Simulation summary

CdO₉Sn₃Zn₂ [P3c1] | DFT-r2SCAN | formation energy: -1.7 eV per atom
BaCuLiTe₂ [Fddd] | DFT-r2SCAN | formation energy: -1.2 eV per atom
Cd₅Hg₅S₈Te₂ [P4̄] | r2SCAN+rVV10 | formation energy: -0.5 eV per atom
Ag31N16S8O16I [P1] | r2SCANh | formation energy: 0.0 eV per atom
Bi₂O₃ [Pa3̄] | r2SCAN+rVV10 | formation energy: -1.3 eV per atom; vs observed: Bi2O3 (P21/c): formation enthalpy = -573.9 kJ/mol
orthorhombic Cu₄S₄Sn | DFT-r2SCAN | formation energy: -0.3 eV per atom; vs observed: formation enthalpy = -327.7 kJ/mol (298 K, EMF)
In₂S₃ [Ia3̄] | r2SCAN+rVV10 | formation energy: -0.7 eV per atom; vs observed: In2S3 (I41/amd): formation enthalpy = -0.7375 eV/atom (298 K)
C₄LaTh₃ [R3̄m] | DFT-r2SCAN | formation energy: -0.3 eV per atom